Q: What does DFT-r2SCAN give for TiPd14Sn in P4/mmm?
A: The computed bandgap energy is 0.00 eV.

Q: What does DFT-r2SCAN give for BaCaZn2Ge2 in P-3m1?
A: The shear modulus is 38.3 GPa, the Young's modulus is 91.7 GPa, the Poisson's ratio (μ) is 0.20, the density ρ is 5.15 g/cc, the bulk modulus of elasticity is 47.9 GPa and the universal anisotropy factor AU is 0.74.

Task: estimate the r2SCAN shifted to the HSE06 gap result for monoclinic Ba3Cu2Al2F16 in P21, no. 4.
Answer: direct absorption onset at α = 1 μm⁻¹ 5.10 eV, computed energy difference ΔE (absorption onset minus band gap) 0.01 eV, direct absorption onset at α = 10 μm⁻¹ 8.08 eV, 589 nm absorption coefficient due to k-conserving transitions 0.00 per μm and ideal solar conversion efficiency of a 0.5 micron thick PV cell without phonon-assisted absorption 0.0 %

Task: estimate the DFT-r2SCAN result for K2NiF4-type Cs2AgF4 in I4/mmm, no. 139.
Answer: average QTAIM atomic volume of Cs 34.7 Å3, average QTAIM atomic volume of Ag 14.4 Å3 and average QTAIM atomic volume of F 15.3 Å3